Computed values

Na4AsBr (space group I4/mmm) was studied in DFT (LDA), where its average volume per atom equals 26.6 A^3/atom. TaW3GeSi7 (space group Cm) (uniaxial strain ε = +3% along [010]) was studied in DFT-r2SCAN, where its strain energy equals 10.48 meV atom⁻¹ and its σ_uniaxial (tensile > 0) equals 8.379 GPa. Mg4S2SeTe (space group P3m1) ((0001) in-plane biaxial strain of -1.5%) was studied in DFT-PBE, where its strain energy equals 3.217 meV atom⁻¹ and its average in-plane stress (tensile positive) equals -1.304 GPa. Within PET-OMat-S (machine-learned potential), intermetallic Al2Cu (space group P-3m1) ((0001) in-plane biaxial strain of -1%) is found to have a wavenumber of the lowest-lying optical phonon at the Brillouin zone centre (negative if imaginary) of 113.2 1/cm.